Calculated properties

- clean β-Si₃N₄(10-10) surface, Ga atom (in CH3Ga; bonded to C, and to 2 N of the surface) of reacted GaMe3 (split into CH3Ga (on N) and 2 × CH3 (on Si)), coverage 0.76 × 10¹⁴ cm⁻²: r2SCAN ΔSCF on r2SCAN+rVV10 geometries (remark: not checked against measurements; other products may be lower) core-level Ga 2p3/2 binding-energy shift (relative to Ga bonded to 3 C in gaseous GaMe3) 0.68 eV, initial-state part of the Ga 2p3/2 shift (relative to Ga bonded to 3 C in gaseous GaMe3) 2.01 eV, final-state (screening) part of the Ga 2p3/2 shift (relative to Ga bonded to 3 C in gaseous GaMe3) -1.33 eV
- gaseous iPr-fmd, name: the neutral radical of the N,N'-diisopropylformamidinato ligand: binary-encounter-Bethe (BEB) theory on G0W0 levels//ωB97X-D3(BJ) (remark: not checked against measurements) total electron-impact ionization cross section at 70 eV 23.8 Å², total electron-impact ionization cross section at 100 eV 23.2 Å², total electron-impact ionization cross section at 200 eV 18.5 Å², total electron-impact ionization cross section at 500 eV 10.8 Å², total electron-impact ionization cross section at 1000 eV 6.55 Å²
- otherwise bare Si(001)-2×1 surface with a full top layer of As atoms, neutral N atom on Si's site, periodic surface cell, 2.36 nm²: r2SCAN+rVV10 (remark: includes a rearrangement of the surface) mean length of the N atom's bonds to the host (in the second atomic layer) 1.86 Å, mean length of the N atom's bonds to the host (in the third atomic layer (under a dimer row)) 1.96 Å, mean length of the N atom's bonds to the host (in the fourth atomic layer (between the dimer rows)) 1.84 Å, mean length of the N atom's bonds to the host (in the fourth atomic layer (under a dimer row)) 1.98 Å, mean length of the N atom's bonds to the host (in the sixth atomic layer) 1.84 Å
- a-SiO₂ surface at a coverage of 4.1 OH/nm², band of the Si-O stretch of O bonded to Hf and Si (mixed with the Si-O stretch of OH bonded to Si; antisymmetric Hf-O stretch of O bonded to Hf and Si; the lower in wavenumber of 2 such; one mode per cell) at the reacting site after the step O-H* + O-HfBr3* → (O)2HfBr2* + HBr (earlier: HfBr4 binds at O-H and loses Br as HBr), supercell cross-section 1.5 nm²: PBEsol (remark: one small patch, and a learned potential made the glass; the product may have lower forms) mean length of the stretching bonds 1.625 Å
- TiSi2 in Cmcm, Re migration by the vacancy mechanism, on Ti's site, paired with a vacancy of Ti, axes a < c < b, rich limits set by the pure elements or spontaneous vacancies, ignoring other compounds: RPBE on r2SCAN geometries (remark: the same calculation in r2SCAN missed its lab check; an upper bound; diffusion in real samples may be far faster) activation energy of diffusion with equilibrium vacancies (Ti-rich) 6.53 eV, activation energy of diffusion with equilibrium vacancies (Si-rich) 5.15 eV
- WN (tungsten mononitride) in Pm-3m, S diffusing interstitially, stable configuration: substitutional S plus the N it ejects, evaluated at the highest-energy saddle for three-dimensional diffusion, 5 N and 4 W around S, host N shifted out of lattice positions: r²SCAN Bader charge of S -0.50 e, Bader volume of S 12.8 Å³
- bond cleavage in adsorbed SiH₃N(C(CH₃)(NCH(CH₃)₂))(CH(CH₃)₂) yielding the adsorbates iPr-amd and SiH₃ on silicon-terminated CoSi₂(111), iPr-amd: N,N'-diisopropylacetamidinate: rev-vdW-DF2 (remark: this method missed its lab check; a lower, chelated state may have been missed) activation barrier from the adsorbed reactant 0.79 eV
- Ru-site In in amorphous Ru₄₆W₂₈N₂₆, avg. over sites: PBEsol on r2SCAN geometries (remark: not checked against measurements; a learned potential made the glass; the glass settled further at some sites; only 2 sites gave a value) substitution energy (against bulk In and bulk Ru) 0.45 eV
- gaseous MoMeCl4, name: tetrachloro(methyl)molybdenum: G0W0@ωB97X-D3(BJ)//ωB97X-D3(BJ) (remark: not checked against measurements) binding energy of occupied level 1 (counted from the highest, with levels of like energy grouped) 9.1 eV, binding energy of occupied level 2 (counted from the highest, with levels of like energy grouped) 10.8 eV, binding energy of occupied level 3 (counted from the highest, with levels of like energy grouped) 10.9 eV, binding energy of occupied level 4 (counted from the highest, with levels of like energy grouped) 11.1 eV, binding energy of occupied level 5 (counted from the highest, with levels of like energy grouped) 11.5 eV, binding energy of occupied level 6 (counted from the highest, with levels of like energy grouped) 12.1 eV
- tungsten diffusion along the CSL heterointerface of Ru(0001) and Ti-terminated TiN(111), 16:13 lattice match, 13.9° rotation, strains of 0.3% and 0.3% in TiN: PBEsol (remark: the same calculation in r2SCAN missed its lab check; an idealized interface) segregation energy from its most stable site in bulk Ru (negative if bound) -0.11 eV
- CH3CHOH adsorbed on Mo(110) precovered with 2.9 (CH3)3CN per nm², 1.75 nm² cell: r2SCAN+rVV10//rev-vdW-DF2 (remark: the same calculation in rev-vdW-DF2 missed its lab check on clean surfaces) formation energy (against CH4(g), H2O(g) and H2(g)) 1.37 eV
- Ta in P42/mnm, interstitial S, under 1 bar of S2, if no compound forms: RPBE on rescaled r2SCAN geometries (remark: not checked against measurements) log10 of the solubility in S atoms per host atom (800 °C) -2.3
- Nb on W's site in amorphous W4N, mean over sites: r²SCAN (remark: a learned potential made the glass) Bader charge of Nb 0.93 e, Bader volume of Nb 13.8 Å³, magnetic moment of Nb 0 μB, distance from Nb to its nearest atom 2.40 Å
- NbC in Fm-3m, O migration by the interstitial mechanism, at rest O takes a site of C and pushes that atom out, under 1 bar of O2, as if the solution stayed dilute and no compound formed: RPBE + harmonic transition-state theory on rescaled r2SCAN geometries and vibrations (remark: not checked against measurements; the defect's cell may have distorted, which slightly raises its energy; reaching this path from the most stable site may cost more) log10 of the permeability in atoms/(m s) (100 °C) -25.9, log10 of the permeability in atoms/(m s) (400 °C) -6.4, log10 of the permeability in atoms/(m s) (800 °C) 2.7
- Si₀.₅Ge₀.₅(100)-(2×1) fully H-terminated on the dimers, with 6.5 Cl per nm² on former H sites, recoil ejection of GeCl from the surface, single trajectory, E_recoil = 7.012 eV, GeCl kicked collectively along the outward normal, 2 Ge–Ge + 1 Ge–Si bonds to the surface, Ge depth 2.05 Å below the top atom, cell area 1.22 nm², 0 K: r2SCAN molecular dynamics gain in potential energy (at 171.88 fs) 5.40 eV, gain in potential energy (at 215.6 fs) 5.47 eV
- non-crystalline In–Ga–Zn oxide with [In]:[Ga]:[Zn] = 2:3:1, O atom (bonded to 1 In, 1 Ga and 1 Zn; 2.56 Å from the defect) at an O vacancy holding two H (charge 0; as two H on metals; the missing O was bonded to 2 In and 1 Ga; nearest metals Ga at 1.8 Å, In at 2.1 Å, In at 2.5 Å, Ga at 3.0 Å and Zn at 3.0 Å): HSE06 on r2SCAN geometries (remark: such values missed their lab check; a learned potential made the glass) quadrupole coupling C_Q of ¹⁷O 5.70 MHz